Task: estimate the r²SCAN result for ZrTeSe (P1) (P1 chemical order, 54% hetero-pairs) (remark: doubtful: it includes the strain energy of another functional's geometry).
Answer: energy relative to the Cm order 23.16 meV/atom

Task: estimate the WC result for Al2Ga2N2PAs (Pm) (remark: doubtful: it includes the strain energy of another functional's geometry).
Answer: energy relative to the Cm order 1.349 meV/atom